Simulation summary

compound	space group	system	method	remark	result
AcIPt	-	neutral Ac vacancy (VAc) in a sheet, 24-atom cell	GAM	doubtful	vacuum work function 4.7 eV
Mg5PtY	Cmcm	Cu on the Mg site (CuMg) (10-fold site), 1 in 30	GGA-PBEsol	-	ΔE_sub 0.4 eV
Cs5CuSb2	R-3m	-	TPSS	doubtful: it includes the strain energy of another functional's geometry	E_f -0.3 eV/atom
Ba2ZnWO6	Fm-3m	Ta substituting for W, 1 in 4	r²SCAN	-	maximum atom-resolved spin moment 0.083 μ_B
AlBaIrO6	P312	neutral native Ba interstitial (Ba_{i}), 54-atom cell, from the pure elements	GGA-PBEsol	doubtful	defect formation energy -4.0 eV
HLaS2	P21/m	neutral S vacancy (VS) (next to 4 La), 32-atom cell	HSE	-	calculated maximum gap around the Fermi energy 2.955 eV; calculated electronic gap between occupied and empty levels 0.280 eV; cell spin magnetic moment 0.000 μ_B; maximum atom-resolved spin moment 0.012 μ_B
Cu2Pt2Y(100) slab	I4/mmm	5.6 Å film	mTASK	-	calculated bandgap 0.0 eV
Li2SrAsH	Cmcm	-	WC	-	GH 29.85 GPa; aggregate Young's modulus Y (VRH) 71.45 GPa; νH 0.197; longitudinal sound velocity vl (polycrystalline) 4.775 km/s; aggregate shear-wave velocity VS 2.933 km/s; Debye characteristic temperature from elastic data 374.9 K
CsClF6	R-3m	(11-20) surface, 5.7 Å film	PBEsol+D3	-	ionization energy 7.6 eV
AgLuTe2(100) slab	P-421m	3.4 Å film	GGA-PBEsol	-	ionization energy 5.1 eV
Ag3Sn4	C2/m	-	r²SCAN	-	smallest interatomic separation 2.837 Å
AgAuPdSn(110) slab	F-43m	18.4 Å film	HSE	doubtful: it includes the strain energy of another functional's geometry	surface energy per unit area 0.7 J/m²
Ag4Au5Zn4	I4/m	-	GGA-PBEsol	-	V/N 16 Å^3/atom
CoMn(100) slab	Pmma	7.8 Å film	LDA (VWN)	doubtful: it includes the strain energy of another functional's geometry	surface energy per unit area 3.5 J/m²
GeTi2(101) slab	I4/mcm	11.7 Å film	r²SCAN	-	surface energy per unit area 2.0 J/m²
S2SnTe2Zr	Pm	2D sheet, 3 layers	r²SCAN+D3(BJ)	-	calculated bandgap 0.0 eV
BiSbSnTe4	-	neutral antisite Te on the Sb sublattice (TeSb) in a sheet, 28-atom cell	BLYP	doubtful	vacuum work function 4.4 eV
Ag2Au8Cr	P-1	-	PET-OMat-S (machine-learned potential)	not the ground state	V/N 18 Å^3/atom
NbMoS3Se	-	Br substituting for Se in a sheet, 1 in 6	r²SCAN+SOC	doubtful	vacuum work function 5.8 eV
Cu2Pt7	P-31m	neutral B at an interstitial site (B_{i}), 27-atom cell	HSE	-	electronic density of states near the Fermi level (within about 0.4 eV) 0.599 states/eV per atom
Mo3S2Se6W	Pm	Ta on the Mo site (TaMo) (site 2 of 3), 1 in 6	rVV10	doubtful: the moment doesn't fit the electron count, so bands are partly filled on this k-mesh	calculated maximum gap around the Fermi energy 0.550 eV; calculated electronic gap between occupied and empty levels 0.000 eV
In3B2PAs4	Imm2	(100) surface, 5.7 Å film	r²SCAN+SOC	-	vacuum work function 4.8 eV
BeNaP	P-6m2	-	GGA-PBEsol	-	static εr 11
Hf2S4SeTaTe	Cm	-	optB88-vdW	-	E_f -1.3 eV/atom
orthorhombic strontium tin oxide	Pnma	Ca on the Sr site (CaSr), 1 in 8	MACE-MPA-0 (machine-learned potential)	-	ΔE_sub 0.1 eV
Sc2TaNbO8	C2	neutral O vacancy (site 2 of 4), 24-atom cell	sX-LDA	-	calculated maximum gap around the Fermi energy 3.429 eV; calculated electronic gap between occupied and empty levels 1.237 eV
InPd2Sb(001) slab	P21/c	12.3 Å film	GGA-PBEsol	-	mean distance to the closest neighbouring atom 2.642 Å; geometric slab thickness excluding atomic radii 11.29 Å; smallest interatomic separation 2.555 Å
CuF6Fr2	Fm-3m	-	MS0	-	electronic density of states near the Fermi level (within about 0.4 eV) 0.311 states/eV per atom; spin polarization around the Fermi energy 99.97 %; maximum atom-resolved spin moment 0.631 μ_B
WPt2	Immm	Ca substituting for Pt, 5.56% Ca	MS-PBEl	-	electronic density of states near the Fermi level (within about 0.4 eV) 0.572 states/eV per atom
Cl2IK3(11-20) slab	P-3m1	11.4 Å film	r²SCAN+D3(BJ)	-	calculated minimum direct energy gap 4.316 eV
Ni2Ge	P63/mmc	Pt substituting for Ni (14-fold site), 1 in 24	GGA-PBEsol	-	ΔE_sub 0.1 eV
Ba3Ca2Sr5Zn2	Imm2	-	PET-OMat-S (machine-learned potential)	-	GH 8.13 GPa; aggregate Young's modulus Y (VRH) 20.24 GPa; Γ-point frequency of the computational cell's topmost phonon branch 124.3 1/cm; mixing enthalpy with respect to P4/mmm Ba4CaZn and P4/mmm Sr4CaZn 0.409 meV atom⁻¹; νH 0.245; longitudinal sound velocity vl (polycrystalline) 2.754 km/s